crystal	symmetry	case	functional	remark	result
InHF₂	P6₃/mmc	-	HSE	-	energy of formation -1.6 eV/atom
cesium technetium fluoride CsTcF₆	R-3m	-	MACE-MPA-0 (machine-learned potential)	-	elastic constant C44 8.72 GPa; Poisson's ratio (Hill average) 0.241; longitudinal speed of sound in a polycrystal 2.858 km/s; transverse speed of sound in a polycrystal 1.669 km/s; elastic Debye temperature 201.7 K
LaPtAu2	C2/c	-	r²SCAN	-	volume 22 Å³/atom
Eu₂GeN₂O₂	P-3m1	-	PBEsol+SOC	-	calculated band gap 0.0 eV
Gd2Rh3Al	R-3m	-	HSE	-	lowest optical phonon at the zone centre (negative if imaginary) 83.02 cm⁻¹
LaSc₃As₄Se₄	Pm	-	r²SCAN	-	volume 21 Å³/atom
ordered Hf₁.₅Ti₀.₅Fe	Amm2	-	rMS-RPBEl	doubtful: it includes the strain energy of another functional's geometry	energy of formation -0.1 eV/atom
gold rhodium oxide AuRhO₂	R-3m	+3.6% shear strain between [1-100] and [0001]	HSE	-	onset of strong absorption (10 per μm) 2.603 eV; reflectance at 589 nm 26.88 %; refractive index at 589 nm 3.154; extinction coefficient at 589 nm 0.000; refractive index at 193 nm 1.766; extinction coefficient at 193 nm 1.760
Cs5AuO2Se	P4/mmm	-	LAK	-	median energy of the optical transitions 6.222 eV
yttrium ruthenium oxide Y₂Ru₂O₇	Fd-3m	-1.5% uniaxial strain along [001], other dimensions held	r²SCAN	-	net moment 0.4 μB/atom
Fe₃Co₄Pd intermetallic	Pm	+1.5% biaxial strain in the (001) plane, other dimensions held	GGA-PBEsol	doubtful	energy relative to the unstrained cell 6.718 meV/atom
BaSrGeS₄	P2₁/m	-0.8% uniaxial strain along [100]	r²SCAN	-	hole mass (harmonic mean over directions) 0.729 m_e; energy relative to the unstrained cell 0.245 meV/atom; uniaxial stress, positive in tension -0.313 GPa